First-principles data

a-ZrO2/HfLa interface by r²SCAN (remark: a learned potential made the glass) → work function of the parted electrode 2.85 eV, unrelaxed work of separation 3.51 J/m²
Mo on a BeTe(001) substrate by r²SCAN with HSE06 band edges (remark: this method failed a lab check: a barrier's change between two contacts on one III–V crystal; this method failed a lab check: a barrier's change between two nitrides or other such compounds on Si or Ge) → electron barrier 2.38 eV, hole barrier 0.0259 eV
Fm-3m PrH2(111) on Pnnm Bi2O2S(021) by r²SCAN+rVV10 with HSE06 band edges (remark: this method failed a lab check: a barrier's change between two metals on one substrate; 4f levels left out) → electron barrier -0.864 eV, hole barrier 2.20 eV
orthorhombic PtSi(101) deposited on trigonal CaCd2P2(0001) by r²SCAN+rVV10 → shortest distance across 2.58 Å, interface dipole 1.26 eV
Mo(110) in contact with Ti2N(111) (anti-rutile structure) by r²SCAN+rVV10 → work of separation 3.74 J/m², work of adhesion (at most twice the metal's surface energy) 3.74 J/m², contact angle 83.8 degrees, spacing 2.12 Å
ZnO/Mg0.125Cd0.1875Zn0.6875O interface, strained to ZnO (10−10) by HSE06+SOC → electron barrier from the first layer into the second -0.236 eV, calculated first layer's gap 2.47 eV, calculated second layer's gap 2.29 eV
cubic RhSi(100)/monoclinic YTaO4(11-1) contact by r²SCAN+rVV10 with HSE06 band edges (remark: this method failed a lab check: a barrier's change between two metals on one substrate) → electron barrier 1.64 eV, hole barrier 3.99 eV
Ag(001) on SrHfO3(001) (orthorhombic perovskite structure) by r²SCAN+rVV10 → spacing 2.31 Å
orthorhombic IrGe(011)/tetragonal KAgO(110) contact by r²SCAN+rVV10 with HSE06 band edges (remark: this method failed a lab check: a barrier's change between two metals on one substrate) → electron barrier 0.329 eV, hole barrier 2.63 eV
trigonal BaMg2P2(0001) deposited on trigonal MgAl2C2(0001), fit 2 by r²SCAN+rVV10 → work of separation 0.848 J/m², shortest distance across 2.28 Å, interface dipole -0.228 eV
cubic LiTl(111) deposited on rhombohedral Bi2Te2S(0001) by r²SCAN+rVV10 → shortest distance across 2.61 Å, interface dipole -0.881 eV
Mo0.75W0.25S2 on MoS2 by r²SCAN+rVV10 with HSE06 band edges → electron barrier from the lower sheet into the upper 0.0828 eV